Calculated properties

crystal, space group, case, functional, mean radial shift ⟨Δr⟩ of the defect's first neighbours (negative if inward) [Å], largest atomic shift in the host crystal [Å]
tetragonal Sc4PdGa3, P4/mmm, "neutral Sc vacancy defect (VSc) (14-fold site), 32-atom host supercell", DFT (r2SCAN), -0.065, 0.623
TiRu6Al5, I4/mmm, "neutral Ru vacancy (next to 8 Al), 24-atom cell", DFT (r2SCAN), -0.004, 0.024